DFT results

ordered Cd0.5Zn0.5Te (space group P1), manganese replacing zinc (site 3 of 4), 1-in-8 replacement
functional: r2SCAN
net spin magnetisation per cell: 5 μ_B
largest atomic spin magnetic moment: 4.509 μ_B

LaPd5P (space group P4/mmm), selenium replacing phosphorus, 1-in-4 replacement
functional: vdW-DF3-opt1
DOS near EF (about ±0.4 eV): 0.374 states/eV per atom

TaMo5W3 (space group Imm2)
functional: SevenNet-0 (machine-learned potential)
cell volume per atom: 16.3 A^3/atom

ordered Si0.5Ge0.5 (100) surface (space group C2), 7.9-Å-thick slab passivated with hydrogen
functional: MS-PBEl
E_vac − E_CBM: 3.09 eV

Au7In6Sb2 (space group P-3m1)
functional: r2SCAN+SOC
DOS near EF (about ±0.4 eV): 0.372 states/eV per atom

CaPtSi (space group P2_13), tin replacing silicon, 1-in-16 replacement
functional: r2SCAN
DOS near EF (about ±0.4 eV): 0.281 states/eV per atom

InAs (space group P4_2/mnm)
functional: LDA
formation enthalpy: -0.14 eV atom⁻¹
experimental value: InAs (zincblende, F-43m): formation enthalpy = -57.7 kJ/mol, or -0.299 eV/atom (300 K)

Ti3W3Al2C4 (space group P3m1), molybdenum replacing titanium (site 3 of 3), Mo doping level: 11.1%
functional: r2SCAN
DOS near EF (about ±0.4 eV): 0.430 states/eV per atom

CaAuGa (100) surface (space group C2/m), 7.7 Å thin film
functional: HSEsol
work function Φ: 2.92 eV

Sc2HfPd3Ge3 (space group Amm2), neutral Sc-on-Pd antisite (4-fold site), 36-atom cell, from the pure elements
functional: BLYP
remark: doubtful: it includes the strain energy of another functional's geometry
defect formation enthalpy ΔHf: 0.83 eV

RbBaBr3 (space group Pmmn)
functional: LDA
effective mass of electrons: 0.36 m₀

Cu2Sb-type MnAlGe (space group P4/nmm), ruthenium replacing manganese, 1-in-8 replacement
functional: PBEsol
substitution energy: -0.29 eV

TiTaNb2N4 (110) surface (space group P4mm), 6.5 Å thin film
functional: HSE06
remark: doubtful: it includes the strain energy of another functional's geometry
γ_surf: 1.44 J/m2

PbCl2-type EuCl2 (010) surface, 6.6 Å thin film
functional: HSE06
calculated band-gap energy: 3.38 eV

RhPd, film with its surfaces parallel to the (0001) planes, ~9 Å slab cut parallel to {0001} of the hexagonal parent structure, with Li occupying the outermost Pd sites
functional: HSE06
DOS near EF (about ±0.2 eV): 0.694 states/eV per atom

Mg2Pt4Pd2B, (101) film, about 9 Å thick ({111} on the underlying cubic axes), with Ag for the outermost Mg
functional: BEEF-vdW
remark: doubtful
DOS near EF (about ±0.2 eV): 0.578 states/eV per atom